Simulation summary

r2SCAN+rVV10 gives Al₂SiO₅ (space group Pnnm) an energy of formation of -3.25 eV per atom. Experiment gives Al2SiO5 (Pnnm) a formation enthalpy of -2588 kJ/mol, or -3.3535 eV/atom (andalusite, 298 K, optimised to fit calorimetry and reversal experiments, calorimetry plus phase equilibria).

PBEsol predicts that a substitutional magnesium impurity at the silver site (site 2 of 4) in Al₇Ag₄ (space group P1) (1/12 substitution) has a density of states within about 0.4 eV of the Fermi level of 0.307 states/eV per atom.